formula, method, remark, thermochemical threshold at 0 K [eV]
the gas-phase dissociative ionization e⁻ + BCpCl2 → BCpCl⁺ + Cl + 2 e⁻, PBE0-D3(BJ)//ωB97X-D3(BJ), not checked against measurements, 9.83